Simulation summary

Task: estimate the HISS result for a regular Si-Si bond with added H and OH near the interface of SiO2 on Si(001) (distance from interface 2 into the amorphous SiO2: 0.2 Å) (remark: one site in one model; a lower structure may be missing; its depth differs with its charge; not checked against measurements).
Answer: binding energy (positive if bound) relative to a free H atom and a free OH radical (charge 0 before and after) 5.41 eV, binding energy (positive if bound) relative to a free H atom and a free OH radical (Fermi level at the VBM of Si) 5.41 eV, binding energy (positive if bound) relative to a free H atom and a free OH radical (Fermi level at mid-gap of Si) 5.41 eV and binding energy (positive if bound) relative to a free H atom and a free OH radical (Fermi level at the CBM of Si) 5.41 eV